Calculated properties

InYCa(0001) surface (P6₃/mmc, No. 194) by r²SCAN → WF 2.63 eV
Bi₃Sc₄Se (Cmmm, No. 65) by r²SCAN+rVV10 → elongation of the equilibrium crystal shape 1.1, degree of flatness of the equilibrium particle shape 1, average surface energy of the equilibrium crystal shape 0.61 J m⁻², formation energy of a 5 nm nanoparticle -0.929 eV/atom
PdLiSb(10-13) surface (P6₃/mmc, No. 194) by GGA-PBEsol → WF 4.04 eV
n = 3 Ruddlesden–Popper Ti₃Sr₄O₁₀ by r²SCAN → E_form -3.41 eV/atom
Bi16MnTi15O56 (P-1) by r²SCAN (remark: the magnetic order is undecided) → net magnetization 0.03 μB/atom
Na2Sn(SO4)2 (R-3m) by r²SCAN → G-modulus 15 GPa, Young's modulus E 40 GPa
NiPt₂Ge (Immm, No. 71), no spin by r²SCAN → mass per unit volume 15.57 g cm⁻³, cohesive energy E_c 5.19 eV/atom, DOS at the Fermi level 0.495 per eV per atom
iron(II) titanate (FeTiO₃) (Cc, No. 9) by r²SCAN+U → maximum atomic magnetic moment μ_max 3.40 μB, saturation magnetic polarisation J_s 0.00 T, energy change from FM to the most stable non-FM ordering -22 meV per magnetic atom [experiment: FeTiO3 (R-3): ordered moment = 4 μB (for Fe, approximate, neutron diffraction)]
CuCo₃N (Pm-3m, No. 221) by r²SCAN → net magnetization 0.98 μB/atom
PtIr(0001) surface (R-3m, No. 166) by r²SCAN → WF 5.48 eV
Ti₁₂Zr₄CdBa₁₅O₄₈ (Cm, No. 8) by HSE → calculated fundamental gap including spin–orbit effects 4.15 eV, mass per unit volume 6.04 g cm⁻³, E_compound − E_competing phases 14 meV/atom
Y₂RaO₂(103) surface (I4/mmm, No. 139) by r²SCAN+rVV10 → surface energy γ 0.70 J m⁻²